Calculated properties

| formula | space group | system | functional | cell volume per atom [Å^3/atom] |
|---|---|---|---|---|
| AuSbSn$_2$ | R-3m | +3% biaxial strain in the (0001) plane | AM05 | 25.4 |
| MgAuCu2 | I-4m2 | - | EAM (force field) | 15.7 |
| Pb5S2Se3 | I4/mmm | - | r²SCAN50 | 27.9 |
| Si$_6$TaWZr | Fmm2 | - | LDA | 14.4 |